First-principles data

AuSrBaN (No. 63), n-type conduction
functional: r²SCAN + SOC
remark: The undoped crystal's own electrons and holes change the coefficient by 10 μV/K or more up to 10¹⁸ per cm³ at 300 K, up to 10²⁰ at 600 K and up to 10²⁰ at 900 K, and the second set's often at heavier doping and lower temperature too. Those values hang on the gap, and on giving electrons and holes the same relaxation time. r2SCAN usually makes a gap too narrow. HSE06 gives these bands a gap of 0.13 eV
thermopower S with 1e+18 carriers/cm³ at 900 K: -94 uV/K
thermopower S with 1e+19 carriers/cm³ at 900 K: -102 uV/K
thermopower S with 1e+20 carriers/cm³ at 900 K: -150 uV/K
thermopower S with 1e+21 carriers/cm³ at 900 K: -72 uV/K

BaIn2O4 (Pnma), electrons
functional: HSE06 + SOC
thermopower S with 1e+18 carriers/cm³ at 900 K: -474 uV/K
thermopower S with 1e+19 carriers/cm³ at 900 K: -280 uV/K
thermopower S with 1e+20 carriers/cm³ at 900 K: -113 uV/K

low-pressure magnesium boron nitride, valence-band holes
functional: HSE06 + SOC
thermopower S with 1e+18 carriers/cm³ at 900 K: 818 uV/K
thermopower S with 1e+19 carriers/cm³ at 900 K: 620 uV/K
thermopower S with 1e+20 carriers/cm³ at 900 K: 421 uV/K
thermopower S with 1e+21 carriers/cm³ at 900 K: 225 uV/K

lithium hexahydroxostannate (No. 14), valence-band holes
functional: HSE06 + SOC
remark: The holes are so heavy that they may hop rather than move in bands, which the calculation assumes
thermopower S with 1e+18 carriers/cm³ at 900 K: 853 uV/K
thermopower S with 1e+19 carriers/cm³ at 900 K: 654 uV/K
thermopower S with 1e+20 carriers/cm³ at 900 K: 456 uV/K
thermopower S with 1e+21 carriers/cm³ at 900 K: 260 uV/K